Calculated properties

alpha-quartz germania, V_Ge-P_Ge associate, q = -1, point group C1
functional: RPBE at r²SCAN's lattice
remark: further local modes may be missing
smallest bond length r(P–O) at the defect centre: 1.479 angstrom
length of the defect's O-O bond: 1.482 angstrom